Simulation summary

Crystal; Symmetry; Case; Theory; Result
AgK5Se3; P-62m, hexagonal; -1.5% equibiaxial strain in (0001); PBE+D3(BJ); computed band gap 1.23 eV
RuFe; Pm-3m, cubic; +2% equibiaxial strain in (001); DFT-PBEsol; "density 10.41 g/cm³; mean distance to the nearest neighbour 2.535 Å; shortest distance from Ru to its first shell of neighbours 2.535 Å; longest distance from Ru to its first shell of neighbours 2.535 Å; strain normal to the (001) plane -3.498 %"
SnGe2O6; C2, monoclinic; -1% equibiaxial strain in (010); rigid-ion Morse (force field); mean in-plane stress, positive in tension -0.361 GPa
Sn4S3Se5; Cm, monoclinic; -1% equibiaxial strain in (100); PBE+D3(BJ); "hole mass (harmonic mean over directions) 0.456 m_e; energy relative to the unstrained cell 1.939 meV/atom; mean in-plane stress, positive in tension -1.289 GPa"